DFT results

At the r²SCAN+rVV10 level, a surface Al atom (bonded to 4 O and F, and to O of the adsorbate; 1.7 Å below the adsorbate-free surface's top heavy atom) beside intact adsorbed HCOOH on amorphous Al2O3 bearing 7.2 fluorine atoms per square nanometer (coverage 0.90 per nm²) (remark: one small patch, and a learned potential made the glass; the surface is metastable, as it has a lower form) shows a minimum Al–O bond length of 1.83 Å, a largest bond length d(Al–O) of 2.14 Å, a bond length d(Al-F) of 1.84 Å and an Al–O(ads) bond length of 1.89 Å.